Calculated properties

At the rev-vdW-DF2 level, CdSnO₂ (No. 129) shows a N(E) within ~0.2 eV of EF of 0.189 states/eV per atom.